Simulation summary

According to r2SCAN+rVV10, YSi2(103) [I41/amd] on a MgF2(100) [P42/mnm] substrate (remark: this method failed a lab check: work of separation) has a work of separation (WoS) of 0.60 J/m2.